Simulation summary

When P on C's site with added H near the interface of SiO2 on 4H-SiC(11-20) (2.1 Å into the 4H-SiC from interface 1) is calculated with TASK (remark: one site in one model; shallow levels aren't counted; includes a wider rearrangement of the stack), the stable charge with the Fermi level at the VBM of 4H-SiC is 2 e and the stable charge with the Fermi level at the CBM of 4H-SiC is 0.00 e.